First-principles data

[harmonic transition-state theory on optB88-vdW//rev-vdW-DF2] SiF(a) → F(a) + Si(a) on the Mo5Si3(110) surface terminated by Si (remark: the same calculation in rev-vdW-DF2 missed its lab check on barriers; the saddle has no imaginary mode on a rigid slab): log10 of the forward rate constant in s⁻¹ (200 °C) = 1.3, log10 of the forward rate constant in s⁻¹ (300 °C) = 3.2, log10 of the forward rate constant in s⁻¹ (400 °C) = 4.6, log10 of the backward rate constant in s⁻¹ (300 °C, per site at unit coverages) = 8.1
[harmonic transition-state theory on RPBE//rev-vdW-DF2] the reaction Al(CH3CH(CH2)CH3)Br2* → Al(CH3CH(CH2)CH3)Br* + Br* on Al-terminated γ-TiAl(110): log10 of the forward rate constant in s⁻¹ (200 °C) = 11.6, log10 of the forward rate constant in s⁻¹ (300 °C) = 11.8, log10 of the forward rate constant in s⁻¹ (400 °C) = 11.9, log10 of the backward rate constant in s⁻¹ (300 °C, per site at unit coverages) = 11.4, log10 of the reaction probability per collision from the gas (300 °C) = -0.1
[LAK on r²SCAN geometries] a-In-Zn-O (cation ratio In:Zn = 1:1), O atom (bonded to 2 In and 2 Zn at 2.04 to 2.12 Å), defect-free, quenched sample 1 (remark: such values missed their lab check; a learned potential made the glass): quadrupole coupling C_Q of ¹⁷O = -1.86 MHz
[r²SCAN+rVV10] bare Ge(100), with buckled dimers (p(2×2)), surface Ge atom (bonded to 3 Ge, and to Ga of the adsorbate; 0.3 Å below the adsorbate-free surface's top heavy atom) beside reacted GaMe3 (split into C2H6Ga (on Ge) and CH3 (on Ge)), coverage 0.78 per nm² (remark: other products may be lower): shortest bond length Ge-Ge = 2.46 Å, longest bond length Ge-Ge = 2.51 Å, bond length Ge-Ga (to the adsorbate) = 2.41 Å